First-principles data

## Zr5NbC5 in C2/m, +1.5% uniaxial strain along [001], other dimensions held
PET-OMAD-S (machine-learned potential) results
energy difference ΔE with respect to the unstrained lattice: 3.059 meV/atom
uniaxial normal stress (compression negative): 4.807 GPa

## trigonal ordered In0.25Al0.75As0.5P0.5 in P3m1, trigonal, -0.5% axial strain in the [11-20] direction
PET-OMAD-S (machine-learned potential) results
energy difference ΔE with respect to the unstrained lattice: 0.183 meV/atom
uniaxial normal stress (compression negative): -0.494 GPa

## FeTi2Si2 in Immm, +1.5% shear strain between [001] and [010]
PET-OMat-S (machine-learned potential) results
energy difference ΔE with respect to the unstrained lattice: 1.187 meV/atom
shear stress component: 1.786 GPa

## tetragonal Cd3Be2SSe4 in I-4m2, tetragonal, -1.5% equibiaxial strain in (001)
PET-OMat-S+D3(BJ) (machine-learned potential) results
energy difference ΔE with respect to the unstrained lattice: 2.208 meV/atom
average in-plane stress (tensile positive): -1.067 GPa

## tetragonal NbKO3, applied [110]–[001] shear of +5.4%
DFT (PBEsol) results
energy difference ΔE with respect to the unstrained lattice: 8.492 meV/atom
shear stress component: 4.388 GPa

## rhombohedral Co7Mo3W2Nb in R3m, rhombohedral, -1.2% equibiaxial strain in (0001)
PET-OMat-S (machine-learned potential) results
energy difference ΔE with respect to the unstrained lattice: 5.692 meV/atom
average in-plane stress (tensile positive): -6.063 GPa

## Sn9Ge3Si8 in C2, +2% uniaxial strain along [001], other dimensions held
DFT (PBEsol) results
energy difference ΔE with respect to the unstrained lattice: 2.841 meV/atom
uniaxial normal stress (compression negative): 1.858 GPa

## tetragonal Zn2MgO3 in I-4m2, tetragonal, (110) in-plane biaxial strain of +2%, no out-of-plane cell relaxation
DFT-LDA results
energy difference ΔE with respect to the unstrained lattice: 8.473 meV/atom
average in-plane stress (tensile positive): 5.588 GPa

## KLaSn2O6 in P4/mmm, +2.4% uniaxial strain along [100]
r2SCAN meta-GGA results
energy difference ΔE with respect to the unstrained lattice: 5.755 meV/atom
uniaxial normal stress (compression negative): 5.814 GPa

## cubic YbKBr3 in Pm-3m, cubic, -0.75% equibiaxial strain in (111)
r2SCAN meta-GGA results
remark: 4f levels left out
energy difference ΔE with respect to the unstrained lattice: 0.444 meV/atom
average in-plane stress (tensile positive): -0.257 GPa

## tetragonal ZrSeS in P-4m2, tetragonal, +1% axial strain in the [100] direction
GFN1-xTB (tight binding) results
energy difference ΔE with respect to the unstrained lattice: 0.263 meV/atom
uniaxial normal stress (compression negative): 0.353 GPa

## tetragonal Cu2Ga2Sr3O5Se2 in I4/mmm, tetragonal, +0.5% axial strain in the [100] direction
SevenNet-l3i5 (machine-learned potential) results
energy difference ΔE with respect to the unstrained lattice: 0.092 meV/atom
uniaxial normal stress (compression negative): 0.381 GPa

## CdHg3Te4 in Pmn21, -1.5% biaxial strain in the (001) plane
GAM results
energy difference ΔE with respect to the unstrained lattice: 3.694 meV/atom
average in-plane stress (tensile positive): -0.875 GPa

## trigonal LuCaLiF6 in P3, trigonal, ε = +1.6% along [1-100], all other strain components zero
DFT (PBEsol) results
energy difference ΔE with respect to the unstrained lattice: 0.547 meV/atom
uniaxial normal stress (compression negative): 1.919 GPa

## monoclinic Bi4CsTe6 in C2/m, monoclinic, (100) in-plane biaxial strain of +2%, no out-of-plane cell relaxation
PET-OMAD-S (machine-learned potential) results
energy difference ΔE with respect to the unstrained lattice: 5.070 meV/atom
average in-plane stress (tensile positive): 1.075 GPa

## Cu3AsS4 in I-42m, +2.4% biaxial strain in the (100) plane, other dimensions held
r2SCAN meta-GGA results
remark: doubtful
energy difference ΔE with respect to the unstrained lattice: 10.23 meV/atom

## monoclinic BaSbO3 in C2/m, monoclinic, +2.25% axial strain in the [001] direction
DFT (PBEsol) results
energy difference ΔE with respect to the unstrained lattice: 3.712 meV/atom
uniaxial normal stress (compression negative): 3.649 GPa

## monoclinic SnPb5S5Se in Pm, monoclinic, ε = +2% along [100], all other strain components zero
r2SCAN meta-GGA results
energy difference ΔE with respect to the unstrained lattice: 2.039 meV/atom
uniaxial normal stress (compression negative): 1.175 GPa

## trigonal ordered Mg0.25Hg0.75S0.625Se0.375 in P3m1, trigonal, +1.2% equibiaxial strain in (11-20)
r2SCAN meta-GGA results
energy difference ΔE with respect to the unstrained lattice: 1.579 meV/atom
average in-plane stress (tensile positive): 0.844 GPa

## orthorhombic GaMn5 in Cmmm, orthorhombic, +1% equibiaxial strain in (001)
MACE-MPA-0 (machine-learned potential) results
remark: doubtful: it relaxed to a cell whose proportions differ from the given one's by over 8%
energy difference ΔE with respect to the unstrained lattice: 1.887 meV/atom
average in-plane stress (tensile positive): 2.487 GPa

## TlSe-type In0.5Ga0.5Se, +2.4% axial strain in the [110] direction
BEEF-vdW results
energy difference ΔE with respect to the unstrained lattice: 1.274 meV/atom
uniaxial normal stress (compression negative): 0.647 GPa

## rhombohedral ordered Hf0.75Ti0.25Fe2 in R3m, rhombohedral, (10-10) in-plane biaxial strain of +1.5%, no out-of-plane cell relaxation
PET-OMat-S (machine-learned potential) results
energy difference ΔE with respect to the unstrained lattice: 5.541 meV/atom
average in-plane stress (tensile positive): 4.537 GPa

## orthorhombic PdZrSi in Pnma, orthorhombic, +4.5% equibiaxial strain in (001)
HISS results
energy difference ΔE with respect to the unstrained lattice: 61.73 meV/atom
average in-plane stress (tensile positive): 12.44 GPa

## orthorhombic CuCoFe2B4 in Imm2, orthorhombic, -0.8% axial strain in the [100] direction
MACE-MPA-0 (machine-learned potential) results
energy difference ΔE with respect to the unstrained lattice: 0.329 meV/atom
uniaxial normal stress (compression negative): -1.670 GPa

## K2LiAg3V2O8 in P-4, +2% biaxial strain in the (001) plane, other dimensions held
PET-OMat-S+D3(BJ) (machine-learned potential) results
energy difference ΔE with respect to the unstrained lattice: 5.347 meV/atom
average in-plane stress (tensile positive): 2.752 GPa

## orthorhombic InS in Pnnm, orthorhombic, applied [010]–[100] shear of +1.12%
DFT-LDA results
remark: doubtful: it relaxed to a cell whose proportions differ from the given one's by over 8%
energy difference ΔE with respect to the unstrained lattice: 0.314 meV/atom
shear stress component: 0.409 GPa

## α-TeO2 in P4_12_12, tetragonal, -1% axial strain in the [001] direction
DFT-LDA results
energy difference ΔE with respect to the unstrained lattice: 0.796 meV/atom
uniaxial normal stress (compression negative): -1.553 GPa

## tetragonal Sc2Sr2O5 in P4/mmm, tetragonal, -1% axial strain in the [100] direction
r2SCAN meta-GGA results
energy difference ΔE with respect to the unstrained lattice: 0.090 meV/atom
uniaxial normal stress (compression negative): -0.196 GPa

## orthorhombic Sc4Sb3Se in Cmmm, orthorhombic, +1% equibiaxial strain in (001)
PET-OMAD-S (machine-learned potential) results
energy difference ΔE with respect to the unstrained lattice: 1.884 meV/atom
average in-plane stress (tensile positive): 1.271 GPa

## orthorhombic In4P2BiSb in Pmm2, orthorhombic, ε = -1.5% along [100], all other strain components zero
AM05 results
remark: doubtful: the k-mesh, or the interpolation on it, may be too coarse
energy difference ΔE with respect to the unstrained lattice: 1.892 meV/atom
uniaxial normal stress (compression negative): -1.272 GPa

## tetragonal MoZr2Ge2 in P4/mbm, tetragonal, +1% equibiaxial strain in (100)
MACE-MPA-0 (machine-learned potential) results
energy difference ΔE with respect to the unstrained lattice: -2.967 meV/atom
average in-plane stress (tensile positive): -0.397 GPa

## monoclinic Ag5Pd4 in C2/m, monoclinic, (001) in-plane biaxial strain of +1.5%, no out-of-plane cell relaxation
PET-MAD-S 1.6 (machine-learned potential) results
energy difference ΔE with respect to the unstrained lattice: 5.430 meV/atom
average in-plane stress (tensile positive): 3.332 GPa